Computed values

crystal; symmetry; case; theory; frequency below which heat is carried (50%) [cm-1]; frequency below which heat is carried (90%) [cm-1]
KCu(CO₃)F; Pmc2₁; at T = 300 K; r²SCAN; 56; 222
BaIn₂Te₂S₂; Cccm; at T = 300 K; r2SCAN+rVV10; 31; 99